half-Heusler BiLiMg; HSE; volume per atom 25.6 Å3/atom
Co$_{2}$RhSn (#216); r²SCAN; volume per atom 14.0 Å3/atom
CdNa$_{2}$Se$_{4}$Sn (#82); r²SCAN+rVV10; crystal density 4.17 g/cm3; energy relative to competing phases 34 meV per atom; cohesive energy 3.09 eV per atom
MnNiSi (#216); r²SCAN; crystal density 5.81 g/cm3; energy relative to competing phases 202 meV per atom; cohesive energy 4.51 eV per atom; Fermi-level density of states 0.44 per eV per atom
Au$_{2}$Ga$_{2}$Sr (#129); r²SCAN; total magnetic moment per atom 0.00 μB/atom
EuCN2 (Pnma); r²SCAN; crystal density 4.96 g/cm3; cohesive energy 5.78 eV per atom
Ge$_{2}$LaRh$_{2}$ (#139); r²SCAN; total magnetic moment per atom 0.00 μB/atom
AlC$_{2}$LiO$_{6}$ (#163); HSE; volume per atom 9.0 Å3/atom